r2SCAN+SOC predicts that a neutral selenium vacancy defect (VSe) in Pb3Zr5Se in P63/mcm (36-site supercell, all Δμ = 0 relative to the elemental phases) (remark: doubtful: it includes the strain energy of another functional's geometry) has a formation energy of 2.0 eV. PET-OMAD-S (machine-learned potential) predicts that Sn4GeTe5 in I4 has a lowest optical phonon at the zone centre (negative if imaginary) of 29.01 cm⁻¹.